| compound | symmetry | system | method | minimum Ta–Se interatomic distance in charge state 0 [Å] | off-center distance of the Ta dopant, charge state 0 [Å] |
|---|---|---|---|---|---|
| cubic ordered Mg$_{0.25}$Zn$_{0.75}$Se | P-43m | Ta$_\text{Zn}$, an ordered alloy | DFT-HSE06 | 2.50 | 0.39 |